With DFT (PBEsol), we obtain for vanadium replacing W in monoclinic WMg3O6 (P21/c) (on 1 of 4 sublattice sites) a total magnetic moment per cell of 0.908 μ_B and a largest on-site spin moment of 0.170 μ_B.

Calculations on vanadium replacing Cr in monoclinic Ag2Cr2SbS6 (C2/m) (on 1 of 6 sublattice sites) with r2SCAN+rVV10 yield a total magnetic moment per cell of 14 μ_B and a largest on-site spin moment of 2.762 μ_B.

With DFT (PBEsol), we obtain for Si replacing Sb in tetragonal MnFrSb (P4/nmm) (on 1 of 8 sublattice sites) (remark: doubtful: the moment doesn't fit the electron count, so bands are partly filled on this k-mesh) a total magnetic moment per cell of 0.744 μ_B and a largest on-site spin moment of 3.815 μ_B.

With DFT (PBEsol), we obtain for Al replacing O in rhombohedral FeLa2LiO6 (R-3) (on 1 of 24 sublattice sites) (remark: not the ground state) a total magnetic moment per cell of 11 μ_B and a largest on-site spin moment of 2.741 μ_B.

With BEEF-vdW, we obtain for Ti substituting for Lu in scheelite-type LuVO4 (I41/a) (1 in 4) a total magnetic moment per cell of 0.979 μ_B and a largest on-site spin moment of 0.729 μ_B.

Calculations on Mn replacing vanadium in orthorhombic VNbO5 (Pnma) (on 1 of 4 sublattice sites) with DFT (r2SCAN) yield a total magnetic moment per cell of 2 μ_B and a largest on-site spin moment of 1.429 μ_B.

Calculations on Bi replacing Se (site 1 of 9) in trigonal Zr2Hf3SSe9 (P3m1) (on 1 of 36 sublattice sites) with rVV10 (remark: doubtful: the moment doesn't fit the electron count, so bands are partly filled on this k-mesh) yield a total magnetic moment per cell of 0.725 μ_B and a largest on-site spin moment of 0.181 μ_B.

With optB88-vdW, we obtain for Ga substituting for Ge in NaGeSbO5 (C2/c) (1 in 6) a total magnetic moment per cell of 0.997 μ_B and a largest on-site spin moment of 0.207 μ_B.